Simulation summary

A surface W atom (bonded to 10 W, and to O of the adsorbate; 0.1 Å above the adsorbate-free surface's top heavy atom) beside intact adsorbed EtOH on bare W(110) (coverage 0.88 per nm²) was studied in PBEsol ΔSCF on r2SCAN+rVV10 geometries (remark: its lab check passed, but had no case like this), where its W 4f7/2 binding energy (referenced to the Fermi level, calibrated to one measured line) equals 31.45 eV and its binding energy offset of the tungsten 4f7/2 photoemission peak from the substrate's own peak equals 0.06 eV.